compound, symmetry, system, theory, result
tetragonal IrPd3, No. 139, -, DFT-r2SCAN, electronic DOS in a window of about ±0.4 eV centered on the Fermi energy 1.379 states/eV per atom
tetragonal MgSc3In2, No. 123, "(110) facet, t_film = 7.5 Å", DFT-r2SCAN, electronic DOS in a window of about ±0.2 eV centered on the Fermi energy 1.191 states/eV per atom